Computed values

r2SCAN+SOC predicts that the (101) surface of NbGa [I41/amd] (10.7 Å film) (remark: doubtful: it includes the strain energy of another functional's geometry) has a surface energy of 2.42 J/m2.

PBEsol gives Ba substituting for Rb in α-RbN3 [I4/mcm] (1 in 8) (remark: doubtful) a net spin moment of the cell of 0.311 μB and a largest spin moment on one atom of 0.013 μB.

PBEsol+DMFT gives tetragonal Fe2NiAs [I4/mmm, No. 139] a largest lasting moment of a d shell in the paramagnet of 2.045 μB and a largest instantaneous moment of a d shell of 2.450 μB.

r²SCAN gives a neutral C vacancy defect in hexagonal Ta3V2CN4 [P-6m2, No. 187] (supercell size: 40 atoms) a density of states within about 0.4 eV of the Fermi level of 0.342 states/eV per atom.

BEEF-vdW gives Cu2ZnSiSe2Te2 [Fmm2] a formation energy of -0.26 eV/atom.

r2SCAN+D3(BJ) predicts that a neutral native Se interstitial in monoclinic Hf2SnSe6 [C2/m, No. 12] (27-atom supercell, referenced to the pure elements) has a formation energy of 1.83 eV.

LDA gives the (11-20) facet of trigonal HgGeS [P3m1, No. 156] (thickness t = 8.9 Å) a computed smallest direct gap of 1.046 eV.

r²SCAN predicts that a neutral Mo antisite on the Mn site in cubic MoMn2Al [Fm-3m, No. 225] (supercell size: 32 atoms) (remark: doubtful) has a mean outward shift of the defect site's first shell of neighbours of 0.014 Å and a largest shift of a host atom of 0.033 Å.

HSE12 gives a (110)-oriented film of YScAgCu (approximately 10 Å thick, with La on the outermost Y sites) a density of states within about 0.2 eV of the Fermi level of 0.507 states/eV per atom.

DD-RSH-CAM predicts that a neutral Y antisite on the Sc site in monoclinic YScAlInN4 [P2/m, No. 10] (supercell size: 32 atoms) has a computed widest gap near the Fermi level of 2.741 eV and a computed gap between filled and empty levels of 2.741 eV.

rev-vdW-DF2 gives monoclinic Na3Ag2AuC6 [C2/m, No. 12] a hole mass (harmonic mean over directions) of 0.937 m_e.

r²SCAN gives rhombohedral Ti3Mo2 [R-3m, No. 166] a computed band gap of 0.00 eV.

r²SCAN predicts that trigonal V3CrAl2C2 [P3m1, No. 156] has a density of states within about 0.2 eV of the Fermi level of 0.572 states/eV per atom.

r²SCAN gives a neutral Y vacancy defect (next to 3 Si and 3 Te) in triclinic Y6Si2SbTe3 [P-1, No. 2] (supercell size: 36 atoms) a mean outward shift of the defect site's first shell of neighbours of 0.048 Å and a largest shift of a host atom of 0.066 Å.

r2SCAN-L gives trigonal TaNbMo5P7 [P3m1, No. 156] a density of states within about 0.4 eV of the Fermi level of 0.441 states/eV per atom.

HSE06 predicts that Ti substituting for Nb (next to 2 As and 4 P) in TaNbAsP [P1] (1 in 12) has a computed gap between filled and empty levels of 0.000 eV.

HSE06 gives a neutral Ti interstitial in TiMo3Te8 [P-6m2] (36-atom cell, from the pure elements) (remark: doubtful: it includes the strain energy of another functional's geometry) a formation energy of 0.82 eV.

r2SCAN+SOC predicts that the (10-10) facet of hexagonal Au2Ag7 [P-62m, No. 189] (thickness t = 13.7 Å) has a computed band gap of 0.00 eV.

PET-OMAD-S (machine-learned potential) predicts that monoclinic Hg3SSe2 [Cc, No. 9] has a shear modulus (Hill average) of 13.80 GPa, a Young's modulus (Hill average) of 38.02 GPa, a highest zone-centre vibration of the computed cell of 255.6 cm⁻¹, a Poisson's ratio (Hill average) of 0.378, a longitudinal speed of sound in a polycrystal of 2.975 km/s and a transverse speed of sound in a polycrystal of 1.318 km/s.

PBEsol predicts that a neutral V vacancy (site 1 of 3) in V5W11 [P4/mmm] (32-atom cell) has a density of states within about 0.4 eV of the Fermi level of 0.619 states/eV per atom.

r²SCAN predicts that neutral F at an interstitial site in orthorhombic Cd4Hg2S5Te [C222, No. 21] (24-atom supercell, referenced to the pure elements) has a formation energy of -1.76 eV.

rev-vdW-DF2 predicts that a 2D slab of monoclinic ScSb3Se4Te2 [Cm, No. 8] (2L) (remark: doubtful) has an ionization energy of 5.85 eV.

optPBE-vdW gives rhombohedral Rb2MoWCl12 [R-3m, No. 166] (remark: doubtful: it includes the strain energy of another functional's geometry) an energy of mixing from RbWCl6 and RbMoCl6 in the R-3m structure of -12.99 meV/atom.

r²SCAN predicts that the (010) facet of orthorhombic VPd5 [Cmmm, No. 65] (thickness t = 22.8 Å) has a net magnetic moment of 0.22 μB/atom.

PET-OMat-S (machine-learned potential) gives a neutral Pd vacancy defect (site 4 of 4) in tetragonal Y2TiPd9 [P4/mmm, No. 123] (24-atom supercell, referenced to the pure elements) a formation energy of 1.81 eV.

PBEsol gives tetragonal Li2VF6 [P42/mnm, No. 136] a largest spin moment on one atom of 0.811 μB.

PBEsol predicts that V substituting for Nb (site 1 of 4) in Nb6WIr [Amm2] (1 in 24) has a substitution energy of 0.19 eV.

r²SCAN predicts that Ta substituting for Sn in IrSn [P-3m1] (1 in 18) has a substitution energy of -0.14 eV.

BEEF-vdW gives the (010) facet of orthorhombic AgCu5 [Cmmm, No. 65] (thickness t = 21.9 Å) (remark: doubtful) a density of states within about 0.2 eV of the Fermi level of 0.254 states/eV per atom.

r²SCAN predicts that a Lu-for-U substitution in cubic UNi4Zn [F-43m, No. 216] (site fraction 1/4) has a substitution energy of -1.14 eV.

rSCAN predicts that tetragonal LiCuAg2Cl4 [I-42m, No. 121] has an onset of strong absorption (10 per μm) of 4.656 eV, a reflectance at 589 nm of 9.988 %, a refractive index at 589 nm of 1.919, an extinction coefficient at 589 nm of 0.086, a refractive index at 193 nm of 2.168 and an extinction coefficient at 193 nm of 0.492.

r²SCAN predicts that a neutral native Mg interstitial in tetragonal Ba2MgAu4Ge3 [P-4m2, No. 115] (supercell size: 30 atoms) has a largest shift of a host atom of 2.856 Å.